Simulation summary

When Li₂SrGeS₄ (space group I-42m) (-1.6% (001) biaxial strain) is calculated with LDA, the lowest optical phonon at the zone centre (negative if imaginary) is 106.3 cm⁻¹, the mean electronic relative permittivity is 5.349 and the long-wavelength refractive index (mean over directions) is 2.313.

When SnGe₃O₈ (space group Cmmm) (-1.5% uniaxial strain parallel to [001]) is calculated with GGA-PBE, the lowest optical phonon at the zone centre (negative if imaginary) is 129.7 cm⁻¹.